DFT results

Formula, Space group, Case, Method, Calculated band gap Eg [eV], measured
trigonal lanthanum lutetium oxide, P3m1, "uniaxial [11-20] strain of +1.5%, laterally clamped", HSE06@PBE, 6.0, "unstrained LaLuO3 (perovskite, Pnma): optical gap = 5.6 eV"
triclinic C18H12P4, P-1, -, DFT (LDA), 0.8, -
rhombohedral Al7Sb5As2, R3m, -, r²SCAN0, 2.0, -
CaPbSeO6, P312, -, DD-PBE0, 3.7, -
trigonal K2LiTiCl6, P-3m1, -, PBEsol+DMFT, 1.0, -
YNaGe2S4, P2/m, -, DFT-r2SCAN, 1.4, -
orthorhombic SrSO, Imm2, keeping the CaSO lattice, DFT-PBEsol, 1.1, -
YPdGa, P-62m, -0.8% biaxial strain in the (0001) plane, r²SCAN-L, 0.0, -
SrLaScO4, I4mm, -, WC, 3.3, -
CaBeNH, P3m1, -, TASK, 2.9, -
monoclinic RhLiZnGa, Pm, +2.25% strain applied along the [001] axis, MVS, 0.0, -
In5GaSe6, Cm, -1% biaxial strain in the (001) plane, N12-SX, 1.5, -